First-principles data

Crystal	Symmetry	Case	Theory	Lowest zone-center optical phonon frequency (negative if imaginary) [cm⁻¹]
hexagonal ordered Ge0.75Si0.25	P-6m2	[0001] axis strained by +2%, remaining dimensions unchanged	Tersoff (force field)	77.29
CsBa2Br5	I4/mcm	-	PET-OMAD-S (machine-learned potential)	30.05
hexagonal ordered Sn0.5Ge0.5	P6_3mc	-0.8% axial strain in the [11-20] direction	LDA	39.40
CuPt-ordered GaP0.5As0.5	-	-1% equibiaxial strain in (0001)	PBEsol	66.74
LaAsO4	Cmc21	-	SevenNet-l3i5 (machine-learned potential)	-147.4
Hf3S5Se	-	sheet, +1.5% biaxial strain in its plane	r²SCAN	55.29
orthorhombic MoNbCrN3	Imm2	-	SevenNet-0 (machine-learned potential)	67.92
tetragonal Co3Fe2Ni5	P4/mmm	-	SevenNet-0 (machine-learned potential)	84.32
tetragonal ordered Sn0.5Ge0.25Si0.25O2	I-4	-	MACE-MPA-0 (machine-learned potential)	90.13
orthorhombic ordered In0.4Al0.6P	Imm2	-	GFN1-xTB (tight binding)	56.95
trigonal ordered In0.75Ga0.25Se	P3m1	-1% axial strain in the [0001] direction	PET-OMAD-S+D3(BJ) (machine-learned potential)	23.32
monoclinic GeSi2	C2/m	[100] axis strained by +3.6%, remaining dimensions unchanged	PBEsol	100.6